monoclinic HfO2 [P21/c], Te on O's site, charge -1, spin 1/2, on the O site with 3 Hf at a mean 2.08 Å, about C1 symmetry, nucleus: Hf with 7 O at 2.05 to 2.24 Å, 3.45 Å from the atom with the most spin by PBEsol on HSE06 geometries => net spin on the atom (in its Voronoi cell) 0.014 electrons
elemental silicon, gold-indium pair (AuSi–InSi), charge -1, spin 1/2, about Cs symmetry, nucleus: Si with 3 Si at 2.32 to 2.36 Å and 1 Au at 2.38 Å, with the most spin, mean of 2 alike by DFT-HSE06 => net spin on the atom (in its Voronoi cell) 0.186 electrons, net s spin on the atom (in its PAW sphere) 0.012 electrons, net p spin on the atom (in its PAW sphere) 0.070 electrons, net d spin on the atom (in its PAW sphere) 0.001 electrons
4H-carborundum, arsenic-titanium pair (AsSi–TiSi), 4H polytype, charge 0, spin 1/2, on the hexagonal site of Si and the quasi-cubic site of Si, about Cs symmetry, nucleus: Si with 4 C at 1.83 to 1.90 Å, 3.11 Å from the atom with the most spin, mean of 2 alike by PBEsol on HSE06 geometries => net spin on the atom (in its Voronoi cell) 0.009 electrons
ordered Hf₀.₅Zr₀.₅O₂ [Pc, No. 7], aluminum-hydrogen pair (Al_Hf–Hᵢ), polar orthorhombic phase, Hf and Zr in alternate (001) planes, charge +1, spin 1/2, about C1 symmetry, nucleus: Hf with 7 O at 2.08 to 2.22 Å, 2.13 Å from the atom with the most spin by DFT-HSE06 (remark: a lower, rearranged state exists) => net spin on the atom (in its Voronoi cell) -0.014 electrons, net s spin on the atom (in its PAW sphere) -0.001 electrons, net p spin on the atom (in its PAW sphere) -0.001 electrons, net d spin on the atom (in its PAW sphere) -0.014 electrons
gallium(III) phosphide, tin-on-phosphorus substitution (SnP), charge 0, spin 1/2, about C1 symmetry, nucleus: P with 4 Ga at 2.36 to 2.38 Å, 3.82 Å from the atom with the most spin by r2SCAN on HSE06 geometries => net spin on the atom (in its Voronoi cell) 0.054 electrons
hexagonal La2O3 [P-3m1], Y on La's site, charge +1, spin 1/2, about C1 symmetry, nucleus: La with 7 O at 2.32 to 2.80 Å, 2.8 Å from the atom with the most spin by PBEsol on HSE06 geometries => net spin on the atom (in its Voronoi cell) -0.004 electrons